Calculations on Se on Si's site next to a vacancy of Si in diamond cubic Si [Fd-3m] (charge -1, spin 1/2, about Cs symmetry, nucleus: Si with 4 Si at 2.36 to 2.40 Å, 4.12 Å from the atom with the most spin, mean of 2 alike) with hybrid DFT (HSE06) (remark: sensitive to the k-mesh) yield an atomic spin population (Voronoi partitioning) of 0.035 electrons, an atomic s spin population ρ_s (PAW sphere) of 0.004 electrons, an integrated p spin density inside the atomic PAW sphere of 0.011 electrons and a d contribution to the site's PAW-sphere spin magnetisation of 0.001 electrons.